Calculated properties

rev-vdW-DF2 predicts that one Sb-for-Al substitution 2.9 Å deep in NiAl(100) with Al termination has a Sb height above the topmost atoms of the clean surface of -2.79 Å, a distance of Sb from the ideal lattice position of 0.06 Å, a distance from the antimony atom to its nearest nickel neighbor of 2.58 Å, a distance from the antimony atom to its nearest aluminum neighbor of 2.95 Å, an AIM atomic charge q_Sb of -0.07 e and a maximum relaxation distance of any host atom of 0.18 Å.